Calculated properties

full-Heusler Rh2MnGe / PBEsol / spin moment at the Rh site: 0.00 Bohr magnetons / spin moment at the Mn site: 3.43 Bohr magnetons
cubic HoRh [Pm-3m] / BLYP (remark: 4f moments left out) / spin moment at the Rh site: 0.00 Bohr magnetons